First-principles data

formula, space group, case, functional, remark, result
TaV2Fe3, P4/mmm, "neutral V vacancy, 24-atom cell", r2SCAN-L, doubtful, DOS near EF (about ±0.4 eV) 0.839 states/eV per atom
Ru2PtAl3, Cmmm, "Zn-on-Al substitution (14-fold site), 1/12 substitution", DFT-PBEsol, -, DOS near EF (about ±0.4 eV) 0.476 states/eV per atom
ZrMoHfTaC2N2, C2/m, -, DFT-HSE06, -, DOS near EF (about ±0.4 eV) 0.237 states/eV per atom
SrIrNiZn, R3m, -, DFT-PBEsol, -, DOS near EF (about ±0.4 eV) 0.668 states/eV per atom
WMo3Ge5Si3, P4mm, "neutral W vacancy, 48-atom cell", DFT-PBEsol, -, DOS near EF (about ±0.4 eV) 0.236 states/eV per atom
IrAl3, P63/mmc, "In-on-Al substitution (3-fold site), 16.7% In-doped", DFT-r2SCAN, -, DOS near EF (about ±0.4 eV) 0.216 states/eV per atom
RuCu3O6, R-3, -, DFT (LDA), -, DOS near EF (about ±0.4 eV) 0.668 states/eV per atom; spin polarization around the Fermi energy 4.32 %; largest on-site spin moment 0.573 μB
Y9In3O2, P-3m1, "Cd substituting for In (site 1 of 2), 1 in 6", DFT-r2SCAN, -, DOS near EF (about ±0.4 eV) 0.771 states/eV per atom
Sc8GeAs5, I-4, "P-on-As substitution (site 1 of 2), 1/10 substitution", SCAN+rVV10, -, DOS near EF (about ±0.4 eV) 0.842 states/eV per atom
Au3In4, C2/m, "neutral In-site vacancy (10-fold site), 28 atoms/cell", DFT-r2SCAN, -, DOS near EF (about ±0.4 eV) 0.358 states/eV per atom
W5Mo3, Pmm2, "neutral O interstitial, 32-atom cell", DFT (LDA), -, DOS near EF (about ±0.4 eV) 0.575 states/eV per atom
MgZrRh, Pnma, -, BEEF-vdW, -, DOS near EF (about ±0.4 eV) 0.631 states/eV per atom
TiAu4, C2/m, "Ni-on-Au substitution, 1/24 substitution", DFT-PBEsol, -, DOS near EF (about ±0.4 eV) 0.554 states/eV per atom
Pd9CuIn2, P4/mmm, -, rVV10, -, DOS near EF (about ±0.4 eV) 0.845 states/eV per atom
LaRhAl4Si2, P4/mmm, "neutral C interstitial, 32 atoms/cell", r2SCAN+SOC, -, DOS near EF (about ±0.4 eV) 0.257 states/eV per atom
Y2RhSi3, P63/mmc, "Lu substituting for Y (next to 12 Si), 1 in 8", DFT-HSE06, -, DOS near EF (about ±0.4 eV) 0.243 states/eV per atom
HfNb3V2N6, P3m1, "neutral V vacancy (site 1 of 2), 48-atom cell", DFT-PBEsol, -, DOS near EF (about ±0.4 eV) 0.382 states/eV per atom
TiRu6Al5, I4/mmm, -, DFT-r2SCAN, -, DOS near EF (about ±0.4 eV) 0.665 states/eV per atom
Zn13Al2, R-3m, "neutral Al-on-Zn antisite (9-fold site), 30-atom cell", MS1, -, DOS near EF (about ±0.4 eV) 0.262 states/eV per atom
hexagonal VB2, -, -, DFT (LDA), -, DOS near EF (about ±0.4 eV) 0.402 states/eV per atom
cubic perovskite BaMoO3, Pm-3m, "Hf-on-Mo substitution, 1/8 substitution", DFT-PBEsol, -, DOS near EF (about ±0.4 eV) 0.363 states/eV per atom
Y6BiSe5, C2/m, -, DFT-HSE06, -, DOS near EF (about ±0.4 eV) 0.396 states/eV per atom
Ru2IrCuAl4, P4/mmm, -, DFT-HSE06, -, DOS near EF (about ±0.4 eV) 0.203 states/eV per atom
Sc2HfN3, P-3m1, "P-on-N substitution (next to 3 Hf and 3 Sc), 1/12 substitution", r2SCAN+SOC, -, DOS near EF (about ±0.4 eV) 0.182 states/eV per atom
FeCo4Ni8, C2/m, -, BEEF-vdW, -, DOS near EF (about ±0.4 eV) 1.101 states/eV per atom; spin polarization around the Fermi energy -67.82 %; largest on-site spin moment 2.654 μB
HfGe, Fm-3m, -, DFT-PBEsol, -, DOS near EF (about ±0.4 eV) 0.278 states/eV per atom
TiCrIr6, P-6m2, "neutral C interstitial, 24 atoms/cell", DFT-HSE06, "doubtful: a missing or small moment may come from starting with too little spin, or none", DOS near EF (about ±0.4 eV) 0.425 states/eV per atom
In2Sn2BiSb, Pm, -, DFT-PBEsol, -, DOS near EF (about ±0.4 eV) 0.446 states/eV per atom; ΔH_mix relative to InSnSb (P3m1) and InSnBi (P3m1) 3.148 meV atom⁻¹
delta′-Ti2N, I41/amd, -, optB88-vdW, -, DOS near EF (about ±0.4 eV) 0.515 states/eV per atom
TiTa2Ru5Al2, P4/mmm, "Fe-on-Ru substitution (next to 8 Al), 20% Fe-doped", WC, -, DOS near EF (about ±0.4 eV) 0.573 states/eV per atom
FeSb2O6, P42/mnm, "neutral Fe vacancy, 36-atom cell", DFT-HSE06, -, DOS near EF (about ±0.4 eV) 0.094 states/eV per atom; spin polarization around the Fermi energy -95.00 %; total spin moment ms of the cell 14.02 μB; largest on-site spin moment 4.210 μB
D019 Ti3In, -, "Bi-on-In substitution, 1/6 substitution", vdW-DF2, -, DOS near EF (about ±0.4 eV) 1.268 states/eV per atom